First-principles data

PBEsol predicts that the Bi<sub>Si</sub> defect (site 3 of 3) in Ca<sub>2</sub>PtPd<sub>3</sub>Si<sub>4</sub> (C222) (substituted fraction x = 1/12) has a DOS within ~0.4 eV of E<sub>F</sub> of 0.430 states/eV per atom. BEEF-vdW gives a neutral Ba interstitial in Ba5Ag3 (Fmmm) (32-atom cell) a DOS within ~0.4 eV of E<sub>F</sub> of 1.032 states/eV per atom. rMS-RPBEl gives 1T''-VTe<sub>2</sub> (C2/m) a DOS within ~0.4 eV of E<sub>F</sub> of 0.595 states/eV per atom. BLYP gives the Te<sub>S</sub> defect in Y<sub>4</sub>SnN<sub>2</sub>S (P-6m2) (substituted fraction x = 1/4) a DOS within ~0.4 eV of E<sub>F</sub> of 0.340 states/eV per atom. rVV10 predicts that MoPt<sub>2</sub>SiGe<sub>2</sub> (Pmc2<sub>1</sub>) has a DOS within ~0.4 eV of E<sub>F</sub> of 0.251 states/eV per atom. r2SCAN predicts that Hf substituting for Ta in Ta2WGe3Si3 (C2) (1 in 6) has a DOS within ~0.4 eV of E<sub>F</sub> of 0.275 states/eV per atom. r2SCAN gives LaVO<sub>3</sub> (R-3c) (remark: not the ground state) a DOS within ~0.4 eV of E<sub>F</sub> of 0.454 states/eV per atom, a spin polarisation of the electronic states near the Fermi level of 100 % and a largest atomic spin magnetic moment of 1.592 Bohr magnetons. Measurements on LaVO3 (phase not stated) find an ordered moment of 1.31 μB (for V, 4.2 K). PBEsol predicts that Ti<sub>3</sub>CrCN<sub>3</sub> (R3m) has a DOS within ~0.4 eV of E<sub>F</sub> of 0.383 states/eV per atom, a spin polarisation of the electronic states near the Fermi level of 4.16 %, a Hill shear modulus of 197.6 GPa, a Hill Young's modulus E<sub>H</sub> of 481.9 GPa, an elastic stiffness constant C<sub>11</sub> of 554.4 GPa and an elastic stiffness constant C<sub>12</sub> of 157.0 GPa.